With r²SCAN, we obtain for Co substituting for Ge in MgGeAs2 (I-42d) (1 in 10) a substitutional energy of 1.70 eV.
With r²SCAN+SOC, we obtain for a Ge-on-Tl substitution (Ge_Tl) in NaPdTl₂F₆ (I4/mmm, tetragonal) (1 in 6) (remark: doubtful: it includes the strain energy of another functional's geometry) a substitutional energy of -0.80 eV.
Calculations on an Al-on-In substitution (Al_In) in HfPd₂In (P4/mmm, tetragonal) (under +1.6% of biaxial strain in the (001) plane (on the ordered crystal's own axes), 1 in 8) with MACE-MPA-0 (machine-learned potential) yield a substitutional energy of -0.08 eV.
Calculations on Bi substituting for Pb (site 2 of 2) in Pb4CdTe5 (C2/m) (1 in 12) with SCAN+rVV10 (remark: doubtful: it includes the strain energy of another functional's geometry) yield a substitutional energy of 0.94 eV.
With AM05, we obtain for an Ag-on-Si substitution (Ag_Si) in Co₃Si (P6₃/mmc, hexagonal) (1 in 6) (remark: doubtful: it includes the strain energy of another functional's geometry) a substitutional energy of 4.30 eV.
With PBEsol, we obtain for Au substituting for Cu (5-fold site) in Sr2AgCu3P4 (C222) (1 in 9) a substitutional energy of 0.29 eV.
With MACE-MPA-0 (machine-learned potential), we obtain for Pt substituting for Nb in Sr2AlNbO6 (Fm-3m) (1 in 4) a substitutional energy of 8.69 eV.
Calculations on a S-on-Se substitution (S_Se) (4-fold site) in Rh₄InSe₈ (I-4m2, tetragonal) (1 in 16) with PET-OMat-S (machine-learned potential) yield a substitutional energy of -0.09 eV.
With r²SCAN, we obtain for a Pb-on-Mo substitution (Pb_Mo) (8-fold site) in Mo₅Ge₃C (P6₃/mcm, hexagonal) (1 in 20) a substitutional energy of 3.95 eV.
With r²SCAN, we obtain for a Ge-on-Ga substitution (Ge_Ga) in Ti₄GaSn (P-6m2, hexagonal) (1 in 6) a substitutional energy of -0.36 eV.
With optB86b-vdW, we obtain for In substituting for Sb in Yb4Rh7Sb6 (Im-3m) (1 in 24) (remark: doubtful: it includes the strain energy of another functional's geometry) a substitutional energy of 0.69 eV.
Calculations on a Bi-on-Te substitution (Bi_Te) in stannite-type Cu₂CdSiTe₄ (1 in 16) with PBEsol yield a substitutional energy of 1.17 eV.